Calculated properties

r²SCAN run on amorphous InGaZnO₄ generated with a cooling rate of 3 K/ps, O atom (bonded to 2 In, 1 Ga and 1 Zn; 3.58 Å from the defect) at interstitial H (charge -1; as a hydroxyl; nearest metals Ga at 2.2 Å, In at 2.5 Å, Zn at 2.6 Å, Ga at 2.7 Å and Ga at 2.8 Å) (remark: not checked against measurements; a learned potential made the glass; it may ionize in a larger cell; metals trap two of the electrons, and in HSE06 such forms are almost never as stable as charge +1; includes a lasting rearrangement of the glass; without the cell's charged background, about 0.2 eV higher per unit of positive charge; with the core hole its sign may differ) finished: initial-state contribution to the O 1s binding energy shift from the average over O atoms in the defect-free film = -0.29 eV, initial-state chemical shift of the O 1s XPS binding energy from the same atom's defect-free value = -0.07 eV